First-principles data

r2SCAN meta-GGA run on tantalum nickel silicide Ta₂NiSi₂ (C2/m) finished: θD from the mean sound velocity = 487.5 K
r2SCAN meta-GGA run on intermetallic Ca₆AgGa₅ (Cmmm), (100) surface, 7.7 Å film finished: theoretical band gap = 0.0 eV
MACE-MPA-0 (machine-learned potential) run on scrutinyite (O₂Pb), P atom occupying an O lattice site (P_O), 1 in 16 finished: substitutional energy = 1.3 eV
r2SCAN+rVV10 run on Ti8Ni2CuAg (I4/mmm) finished: cell volume per atom = 15 Å³ per atom
HSE06 hybrid DFT run on Ca₂NSbZn (P4/mmm) finished: theoretical band gap = 0.0 eV
DFT (PBEsol) run on potassium sodium strontium bromide KNaSr₂Br₆ (R3), neutral Br vacancy (V_Br) (site 1 of 2), 30-atom cell, from the pure elements finished: defect formation energy = 4.2 eV
OFR2 run on arsenopyrite-type IrN2, Er substituting for Ir, 1 in 12 finished: total magnetization of the cell = 3 μ_B, highest spin magnetic moment among all atomic sites = 2.733 μ_B
PBEsol+DMFT run on intermetallic FeIrMnAl (F-43m) finished: highest long-lived on-site d-electron moment in the paramagnetic (PM) phase = 2.605 μ_B, maximum equal-time d-shell moment = 3.051 μ_B
PET-OMat-S (machine-learned potential) run on intermetallic NiCuAl₂ (Fm-3m) finished: bulk elastic modulus = 140 GPa
DFT (PBEsol) run on zinc-blende CdTe (F-43m), Re substituting for Cd, 1 in 16 finished: substitutional energy = 4.6 eV
PET-OMAD-S (machine-learned potential) run on intermetallic Ca₂PdAu (Fm-3m), (110) surface, 10.0 Å film finished: E_surf = 0.6 J/m^2
DFT (PBEsol) run on AsGa₄In₄P₇ (P1) finished: lattice parameter a = 4.020 angstrom, unit cell dimension b = 6.982 angstrom, c lattice constant = 13.92 angstrom
r2SCAN meta-GGA run on TbAgTe2 (P-421m), (100) surface, 3.5 Å film (remark: not the ground state) finished: conduction band minimum below the vacuum level = 5.0 eV
r2SCAN meta-GGA run on Ba₄GeO₁₂Sn₃ (P1) (remark: doubtful: the cell and its end members may not have kept one structure) finished: E_mix (ref. BaGeO₃ and BaSnO₃, both P212121) = 12.27 meV per atom
DFT (PBEsol) run on yttrium platinum sulfide Y₅PtS₄ (I4/mmm) finished: lowest zone-centre optic mode frequency (negative when imaginary) = 48.29 cm⁻¹
SevenNet-l3i5 (machine-learned potential) run on Na3Sn2F6Cl (R-3c) finished: E_f = -2.4 eV per atom